Simulation summary

| compound | case | functional | remark | result |
|---|---|---|---|---|
| vacuum-separated ZrO2 (100) slab containing 6 cation layers and constructed from the monoclinic structure (space group P21/c) | clean slab | r2SCAN on r2SCAN+rVV10 geometries | not checked against measurements | surface energy (mean of both faces) 1.73 J/m²; energy relative to the bulk monoclinic (P21/c) phase 498.7 meV per cation; magnitude of the difference between its faces' vacuum levels 0.00 eV |
| vacuum-separated HfO2 (001) slab containing 4 cation layers and constructed from the monoclinic structure (space group P21/c) | 2 × (O → 2 F) per face per cell, cell area 26 Å² | one-shot HSE06 on r2SCAN+rVV10 orbitals and geometries | not checked against measurements | surface energy (mean of both faces, relative to the crystal and free HF and H2O at 0 K) -0.96 J/m²; energy relative to the bulk monoclinic (P21/c) phase and free HF and H2O at 0 K -396.0 meV per cation; energy change from the bare film (per O replaced by 2 F, taking up HF and giving off H2O, negative if favorable) -2.101 eV; change in ionisation energy from the bare film (from the bulk band edge, mean of both faces) 1.70 eV |